DFT-PBEsol gives La2SbTe (P4/mmm) an average volume per atom of 33.1 Å³/atom. HSE06+D3(BJ) predicts that copper aluminum telluride (CuAlTe<sub>2</sub>) (Pm) (at 0.5 GPa) (remark: doubtful) has an average volume per atom of 23.8 Å³/atom. DFT (r2SCAN) gives Li<sub>2</sub>LaBiTe<sub>4</sub> (P2/m) an average volume per atom of 31.0 Å³/atom. DFT (r2SCAN) gives NaCu2PSeS3 (Cm) an average volume per atom of 19.7 Å³/atom. hybrid DFT (HSE06) gives Mn2InGa2 (Cmmm) (remark: not the ground state; doubtful: it relaxed to a cell whose proportions differ from the given one's by over 8%) an average volume per atom of 18.2 Å³/atom. DFT-PBEsol gives Cs2KAc3Te6 (C2/m) an average volume per atom of 43.2 Å³/atom. HSE12 predicts that Cs2VF4 (I4/mmm) has an average volume per atom of 19.4 Å³/atom. DFT-PBEsol gives Y<sub>2</sub>S<sub>2</sub>Se (Immm) an average volume per atom of 26.7 Å³/atom.